DFT results

Within LDA, a two-dimensional (2D) nanosheet of V2MoO8 in Cm (1L) (remark: doubtful) is found to have an electron affinity of 7.3 eV. TaV2B6 in R-3m was studied in PET-MAD-S 1.6 (machine-learned potential), where its volume equals 8 Å³ per atom. Within GGA-PBEsol, N substituting for O (NO) in periclase (magnesium oxide) (sublattice concentration 1/16) is found to have a lattice constant a of 4.223 Å, a mean distance from the doped site to its 6 nearest neighbours of 2.127 Å and a change in volume per atom of 0.970 %. Within PBE+D2, a sheet of Ge2CO2 in I-4m2 (5 layers) is found to have an electron affinity of 6.0 eV.